DFT results

[ωB97X-D3(BJ)] gaseous n-C6H14⁺, doublet, cation of: hexane: partial charge per CH3 group (Hirshfeld) = 0.17 e, lowest CH2 Hirshfeld group charge = 0.15 e, Hirshfeld charge of the most positive CH2 group = 0.18 e, ρ_spin per CH3 group (Hirshfeld) = 0.13, minimum Hirshfeld spin population on a single CH2 group = 0.17, highest spin population of a single CH2 unit from Hirshfeld analysis = 0.21
[r2SCAN ΔSCF on r2SCAN+rVV10 geometries] clean TiN(100), surface Ti atom (bonded to 5 N, and to N of the adsorbate; 0.2 Å below the adsorbate-free surface's top heavy atom) beside reacted trisilylamine (rearranged), at a coverage of 0.86/nm² (remark: its lab check passed, but had no case like this; other products may be lower): XPS chemical shift of Ti 2p3/2 from the substrate component = -0.11 eV, Ti 2p3/2 initial-state shift vs. the substrate line = -0.09 eV, final-state component of the Ti 2p3/2 CLS (referenced to the substrate line) = -0.02 eV
[DFT-r2SCAN] hexagonal gallium nitride, Mg on the Ga site complexed with O on the N site, defect charge of 0: average Bader charge of 3 Ga atoms 2.5 Å from the defect center = 1.65 e, average Bader charge of 2 N atoms 2.5 Å from the defect center = -1.73 e, q_Bader(N) for one atom 2.6 Å from the defect center = -1.73 e, average Bader charge of 2 N atoms 3.3 Å from the defect center = -1.61 e, average Bader charge of 2 Ga atoms 3.3 Å from the defect center = 1.61 e, average Bader charge of 2 N atoms 3.7 Å from the defect center = -1.62 e
[DFT-PBEsol] OH-terminated α-Al2O3(0001) with 15.3 bridging OH nm⁻², band of the O-H stretch of hydrogen-bonded OH bonded to two Al (one mode per cell) at the reacting site after the step O-H* + SiMe2(NMe2)2 → O-SiMe2(NMe2)* + HNMe2, in-plane cell area of 1.4 nm² (remark: not checked against measurements; the product may have lower forms; rough, from few k-points): IR intensity per cell summed over both in-plane directions = 390 km/mol